{"compound": "CrVO4", "space_group": "Cmmm", "method": "r2SCAN+U", "theoretical specific capacity for lithium insertion [mAh/g]": 296}